{"compound": "Ni₄KSe₃", "space_group": "P4/mmm, No. 123", "method": "r2SCAN", "maximum local magnetic moment [Bohr magnetons]": 0.07, "volume magnetization μ_0M [T]": 0.03, "abs(P(E_F)) [%]": 2}
{"compound": "VMn₂O₄", "space_group": "Pna2₁, No. 33", "method": "r²SCAN+U", "remark": "the magnetic order is undecided", "maximum local magnetic moment [Bohr magnetons]": 4.19, "volume magnetization μ_0M [T]": 0.00, "energetic preference for ferromagnetism over the lowest-lying alternative ordering [meV per magnetic atom]": -19}
{"compound": "La2Mn2I", "space_group": "P63/mmc", "method": "PBE", "maximum local magnetic moment [Bohr magnetons]": 1.82, "volume magnetization μ_0M [T]": 0.00, "abs(P(E_F)) [%]": 0.0, "energetic preference for ferromagnetism over the lowest-lying alternative ordering [meV per magnetic atom]": -38}
{"compound": "FeAgSr₂O₆", "space_group": "I4/m, No. 87", "method": "r²SCAN+U", "maximum local magnetic moment [Bohr magnetons]": 3.16, "volume magnetization μ_0M [T]": 0.00, "abs(P(E_F)) [%]": 0.0, "energetic preference for ferromagnetism over the lowest-lying alternative ordering [meV per magnetic atom]": -33.7}
{"compound": "PtKO₂", "space_group": "Cmcm, No. 63", "method": "r2SCAN", "maximum local magnetic moment [Bohr magnetons]": 0.26, "volume magnetization μ_0M [T]": 0.00, "energetic preference for ferromagnetism over the lowest-lying alternative ordering [meV per magnetic atom]": -22.3}
{"compound": "PdNiRb₂F₆", "space_group": "I4/mmm, No. 139", "method": "r²SCAN+U", "maximum local magnetic moment [Bohr magnetons]": 1.70, "volume magnetization μ_0M [T]": 0.00, "energetic preference for ferromagnetism over the lowest-lying alternative ordering [meV per magnetic atom]": -15.2}
{"compound": "EuGe", "space_group": "P4/mmm", "method": "PBE", "maximum local magnetic moment [Bohr magnetons]": 6.76, "volume magnetization μ_0M [T]": 0.00, "abs(P(E_F)) [%]": 0.0, "energetic preference for ferromagnetism over the lowest-lying alternative ordering [meV per magnetic atom]": -26}
{"compound": "MnBa₃Se₅", "space_group": "P6₃/m, No. 176", "method": "r²SCAN+rVV10", "maximum local magnetic moment [Bohr magnetons]": 4.42, "volume magnetization μ_0M [T]": 0.00, "energetic preference for ferromagnetism over the lowest-lying alternative ordering [meV per magnetic atom]": -59}
{"compound": "PtAgF₆", "space_group": "P-1, No. 2", "method": "HSE06", "maximum local magnetic moment [Bohr magnetons]": 0.63, "volume magnetization μ_0M [T]": 0.00, "energetic preference for ferromagnetism over the lowest-lying alternative ordering [meV per magnetic atom]": 0.0}
{"compound": "FeMn₃GeAs", "space_group": "P4mm, No. 99", "method": "r2SCAN", "maximum local magnetic moment [Bohr magnetons]": 3.58, "volume magnetization μ_0M [T]": 1.58, "abs(P(E_F)) [%]": 16, "energetic preference for ferromagnetism over the lowest-lying alternative ordering [meV per magnetic atom]": 5.9}
{"compound": "RhGdH₃", "space_group": "Pm-3m, No. 221", "method": "r2SCAN", "maximum local magnetic moment [Bohr magnetons]": 7.08, "volume magnetization μ_0M [T]": 1.76, "abs(P(E_F)) [%]": 38, "energetic preference for ferromagnetism over the lowest-lying alternative ordering [meV per magnetic atom]": 71}
{"compound": "Ni₃Fe₂Na", "space_group": "P6/mmm, No. 191", "method": "r2SCAN", "maximum local magnetic moment [Bohr magnetons]": 3.06, "volume magnetization μ_0M [T]": 1.11, "abs(P(E_F)) [%]": 69, "energetic preference for ferromagnetism over the lowest-lying alternative ordering [meV per magnetic atom]": 52}